1. underdense amorphous InGaZnO4 of density 5.24 g/cm³, Zn atom (bonded to 4 O and 1 H; to 4 O without the defect; 1.81 Å from the defect) at interstitial H (charge -1; as H on metal; nearest metals Zn at 1.7 Å, Zn at 1.8 Å, In at 3.1 Å, In at 3.4 Å and Zn at 3.7 Å): HSE06 on r2SCAN geometries (remark: such values missed their lab check; a learned potential made the glass; the structure isn't a minimum in HSE06; usually not the lowest form at this charge; includes a lasting rearrangement of the glass) ⁶⁷Zn NMR quadrupolar coupling parameter C_Q -16.0 MHz